Computed values

HSE predicts that ordered In0.5Al0.5Sb [R3m, rhombohedral] (+1.6% uniaxial deformation along [11-20], cell otherwise fixed) has an avg. NN distance r_NN of 2.730 Å, a smallest first-neighbour distance of antimony of 2.672 Å and a first-shell Sb bond distance (max.) of 2.843 Å.
WC gives Ga2Al2AsN3 [P3m1, trigonal] an average DOS within approximately ±0.2 eV of the Fermi level of 0.157 states/eV per atom.
HSE12s predicts that CaYSb [P4/nmm, tetragonal] has an average DOS within approximately ±0.2 eV of the Fermi level of 0.331 states/eV per atom.
r²SCAN gives C2V3Mo [P-3m1, trigonal] a ΔE_f of -0.49 eV atom⁻¹.